Computed values

## MgHg3S4 in I-42m
DFT-HSE06 results
calculated energy band gap: 1.35 eV

## SmAgO₂ in R3̄m, no. 166
DFT-HSE06 results
remark: 4f levels left out
calculated energy band gap: 3.87 eV

## gadolinium tritelluride in Cmcm, no. 63
optB86b-vdW results
calculated energy band gap: 0.00 eV

## Al₂BiP in I4̄2d, no. 122
DD-r2SCANH with spin-orbit coupling results
calculated energy band gap: 1.31 eV